Calculated properties

Ta2MoCN2 (Ama2) was studied in PBEsol, where its frequency of the lowest Γ-point optical mode (negative values denote imaginary frequencies) equals 134.5 cm^-1, its total EPC strength λ equals 0.168 and its conduction-electron mean free path at room temperature equals 15.85 nm.
BaSrCaB2O6 (Cm) was studied in r2SCAN (remark: doubtful), where its hole conductivity effective mass (directional harmonic mean) equals 1.790 m_0.
Within GFN1-xTB (tight binding), intermetallic TaPt8 (I4/mmm) (+1.6% uniaxial strain parallel to [100]) is found to have an average volume per atom of 16.6 A^3/atom.
intermetallic La2Zr2BiPb (Imma) was studied in PBEsol, where its theoretical energy gap equals 0.00 eV.
Within LDA, intermetallic Ru4NiPdAl4 (Amm2) (-1.5% uniaxial strain parallel to [001]) is found to have a DOS near E_F (about ±0.2 eV) of 1.079 states/eV per atom.
HgNO2 (P21/c) (at 6 GPa) was studied in HSE06+D3(BJ), where its average volume per atom equals 13.1 A^3/atom.
Within BEEF-vdW, the strontium gold magnesium germanide SrAu2MgGe (Imm2) is found to have a DOS near E_F (about ±0.2 eV) of 0.485 states/eV per atom.
Within HSE06, intermetallic Ta2AuAl (P4/mmm) is found to have a Debye temperature derived from elastic moduli of 305.6 K.
the iron cobalt silicide FeCoSi2 (P4/mmm) was studied in HSE06, where its frequency of the lowest Γ-point optical mode (negative values denote imaginary frequencies) equals 170.9 cm^-1.
Zn4TaNbN6 (C2) was studied in r2SCAN+rVV10, where its hole conductivity effective mass (directional harmonic mean) equals 0.733 m_0.
LiMgHgBi (F-43m) was studied in PBEsol, where its G_VRH equals 23.20 GPa, its Young's modulus E in the Hill approximation equals 59.02 GPa, its elastic stiffness c11 equals 85.47 GPa, its elastic stiffness c12 equals 22.01 GPa, its elastic stiffness c44 equals 18.77 GPa and its ν (Hill average) equals 0.272.
the iridium germanide IrGe2 (Pnnm) was studied in r2SCAN, where its E_f equals -0.23 eV atom⁻¹.